{"formula": "SbF₅", "sg": "#87", "xc": "r2SCAN+rVV10", "formation energy per atom [eV per atom]": -2.44}
{"formula": "C₁₃H₁₀BrN₃O₃", "sg": "#2", "xc": "r2SCAN+rVV10", "formation energy per atom [eV per atom]": -0.19}
{"formula": "α-NaCuPO₄", "xc": "r²SCAN", "formation energy per atom [eV per atom]": -1.97}
{"formula": "SrAuAs", "sg": "#187", "xc": "r2SCAN+rVV10", "formation energy per atom [eV per atom]": -1.04}
{"formula": "SiOF₂", "sg": "#4", "xc": "r2SCAN+rVV10", "formation energy per atom [eV per atom]": -3.27}
{"formula": "NiRh₄Ir₂Pt₂", "sg": "#12", "xc": "r²SCAN", "formation energy per atom [eV per atom]": 0.00}
{"formula": "La₄Ag₃Zn", "sg": "#123", "xc": "r²SCAN", "formation energy per atom [eV per atom]": -0.28}
{"formula": "Cu₄PbP₁₀", "sg": "#160", "xc": "r²SCAN", "formation energy per atom [eV per atom]": -0.18}
{"formula": "La3Rh2Ag2Ge4", "sg": "Immm", "xc": "r²SCAN", "formation energy per atom [eV per atom]": -0.80}
{"formula": "TlBeCl3", "sg": "C2/m", "xc": "r2SCAN+rVV10", "formation energy per atom [eV per atom]": -1.55}
{"formula": "Ti₂Pd₃", "sg": "#12", "xc": "r²SCAN", "formation energy per atom [eV per atom]": -0.58}
{"formula": "Fe2Ni8Si", "sg": "C2/m", "xc": "r²SCAN", "formation energy per atom [eV per atom]": -0.17}
{"formula": "Mg5PdPb", "sg": "P4/mmm", "xc": "r²SCAN", "formation energy per atom [eV per atom]": -0.31}
{"formula": "Na2U2S5", "sg": "Cmce", "xc": "r²SCAN", "formation energy per atom [eV per atom]": -1.70}
{"formula": "Zr₂Zn", "sg": "#140", "xc": "r²SCAN", "formation energy per atom [eV per atom]": -0.21}
{"formula": "TlPF₆", "sg": "#166", "xc": "r²SCAN", "formation energy per atom [eV per atom]": -2.71}